| Formula | Symmetry | Case | Method | Remark | Result |
|---|---|---|---|---|---|
| O2 interstitial in amorphous Ga-Zn oxide with a cation ratio of Ga:Zn = 1:1 | - | void-adjacent site where it sits as triplet O2 in charge state 0, neither O bonded to a metal | DFT-HSE06 | a learned potential made the glass; not checked against measurements, and a related check on crystals missed; one site in one model; includes a lasting rearrangement of the glass | (0/2−) defect level below the bottom of the conduction band 1.07 eV; (−/2−) defect level below the bottom of the conduction band 1.45 eV |
| a-La2Si2O7 | - | reaction Si-O + H2O → Si-OH + H-O of one molecule with one Si-O bond, at one 1.59 Å bond picked for a low transition state, with the attacked Si bonded to 4 O, and the leaving O to 1 Si and 2 La at angles of 105° and 141° to the bond, with the molecule beside it, before it reacts | r2SCAN+rVV10 | a learned potential made the glass; other bonds change too | partial charge of the attacked silicon from Bader analysis 3.21 e; atoms-in-molecules (AIM) net charge of the leaving oxygen -1.53 e; net atomic charge of the molecule's O from Bader analysis -1.37 e; Bader charge of the transferred hydrogen 0.64 e |
| (Y,Ta)-codoped Hf0.5Zr0.5O2 in the non-polar Pbcn phase, with Y on 12.5% and Ta on 12.5% of cation sites | - | relaxed lattice parameters and positions (zero stress), one Hf12Zr12Y4Ta4O64 SQS, no configurational averaging | HSE06 on r2SCAN+rVV10 geometries | not checked against measurements | calculated energy band gap (counting any defect levels) 5.79 eV |
| a shorted capacitor of wurtzite AlN (0001) between Ta-ended TaC(111) electrodes | - | 8 cation planes thick, rock-salt TaC strained to fit the film, abrupt single-domain model, at the interface that the polarization points toward | r2SCAN+rVV10 | not checked against measurements | areal number density of film Al to electrode Ta contacts 36.0 per nm²; closest Al(film)···Ta(electrode) contact 2.97 angstrom; mean interfacial bond length between film Al and electrode Ta 2.98 angstrom |
| HfO4Zr | Pc | complex of a Sr-for-Hf substitution and H at an interstitial site, polar orthorhombic phase, Hf and Zr in alternate (001) planes, charge -1, C1 symmetry, local vibrational mode: the highest of 2, mainly a stretch of O-H | RPBE at r2SCAN's lattice | - | harm. freq. 3526 cm⁻¹ |
| clean (111) surface of copper | - | reaction RuCp2 → C10H9Ru* + H* (by C-H scission; RuCp2 = bis(cyclopentadienyl)ruthenium) at a full inhibitor layer of 3-hexyne (bound by hexyne → C6H9* + ½ H2; 2.7 per nm²), less one molecule per cell,, 1.48 nm² surface unit cell | rev-vdW-DF2//r2SCAN+rVV10 | not checked against measurements; an unconfirmed saddle; the inhibitors move aside, over an unknown barrier | apparent activation energy relative to the separated reactants 0.70 eV; Ea from the adsorbed state 1.44 eV; TS energy on the inhibited surface relative to that on the uninhibited surface, each at its best site 0.24 eV |
| transfer of one oxygen atom from adsorbed MoO(NH)(OH) to the Mo/N-terminated β-Mo2N(001) surface to leave adsorbed Mo(NH)(OH) | - | - | harmonic transition-state theory on RPBE//rev-vdW-DF2 | - | log10 of the forward rate constant in s⁻¹ at 200 °C 3.5; log10 of the forward rate constant in s⁻¹ at 300 °C 5.2; log10 of the forward rate constant in s⁻¹ at 400 °C 6.4; log10 of the reverse rate constant in s⁻¹ at 300 °C, per site at unit coverages 8.0 |
| AlAuLu | P-62m | geometry optimized at the r²SCAN level | r2SCAN + Boltzmann transport with a constant relaxation time | this method missed its lab check on Hall coefficients for a constant mean free path; so anisotropic that a polycrystal's value can lie far from the mean | ordinary RH (B ∥ a, B → 0, 295 K) 3.76 ×10⁻¹⁰ m³/C; initial slope dρ_H/dB of the ordinary Hall resistivity at 295 K for B ∥ c (negative if electron-like) 12.5 ×10⁻¹⁰ m³/C; 295 K ordinary Hall coeff. (low field, avg. over directions, − for electrons, + for holes) 6.67 ×10⁻¹⁰ m³/C |
| the gas-phase reaction P(NMe2)3 → PH(NMe2)2 + MeN=CH2 | - | - | ωB97M-V//PBE0-D3(BJ) | not checked against measurements | reaction enthalpy at 298 K 116.4 kJ/mol; reaction Gibbs free energy at 298 K and 1 bar 62 kJ/mol; reaction Gibbs free energy at 500 K and 1 bar 25 kJ/mol; reaction Gibbs free energy at 700 K and 1 bar -12 kJ/mol |
| pristine ruthenium (0001) substrate | - | Cl atom (in ClGa; bonded to Ga) of reacted GaCl3 (split into ClGa (on Ru) and 2 × Cl (on Ru)), adsorbed at a surface density of 0.99 × 10¹⁴ per cm² | r2SCAN on r2SCAN+rVV10 geometries | other products may be lower | Cl Bader charge (ground state) -0.55 e |
| amorphous Si3N4 film surface with NH2 and NH site densities of 4.3 and 4.3 nm⁻², respectively | - | tetraisopropoxohafnium adsorbed on a full inhibitor layer of acetylacetone (enol) (bound by Hacac + NH2* → C5H7O2* + NH3; 3.4 per nm²), less one molecule per cell,, 1.16 nm² surface unit cell | transition-state theory on r2SCAN+rVV10 | not checked against measurements; crowded by its periodic images; one patch of a glass that a learned potential made; the slab has a lower form; with estimated vibrations | activation energy of non-dissociative desorption at 250 °C (Arrhenius) 1.33 eV; log10 of the prefactor of molecular desorption in s⁻¹ at 250 °C 23.2; lg(k_des/s⁻¹), molecular desorption, T = 150 °C 7.3; lg(k_des/s⁻¹), molecular desorption, T = 250 °C 10.3; lg(k_des/s⁻¹), molecular desorption, T = 350 °C 12.4 |
| indium zinc oxide (amorphous, 1 In per 2 Zn) | - | Zn atom (bonded to 4 O; 3.50 Å from the defect) at an O vacancy holding one H (charge +1; as H on metal; the missing O was bonded to 4 In; nearest metals In at 1.9 Å, In at 2.2 Å, In at 2.5 Å, Zn at 2.9 Å and In at 2.9 Å) | DFT-r2SCAN | not checked against measurements; a learned potential made the glass; without the cell's charged background, about 0.2 eV higher per unit of positive charge; with the core hole its sign may differ | Zn 1s binding energy shift without final-state effects, relative to the Zn average in the defect-free film -0.08 eV; initial-state Zn 1s core-level binding energy shift relative to the same atom in the defect-free structure 0.05 eV |